| compound | case | functional | remark | initial-state energy relative to the isolated neutral passivated site and gas-phase HCl [eV] | energy of the separated products relative to the separated reactants [eV] |
|---|---|---|---|---|---|
| As dangling bond (backed by one Al, one Ga and one In) near the interface of Al2O3 on As-terminated In0.5Ga0.5As(001) | 1.0 Å into the In0.5Ga0.5As from interface 2, the lower As-terminated (001) face of In0.5Ga0.5As against Al2O3, total charge 0, reaction: As-H + HCl → As-Cl + H2 | r2SCAN+rVV10 | one path at one site in one model; an end point may not be fully relaxed; not checked against measurements | 1.04 | -0.01 |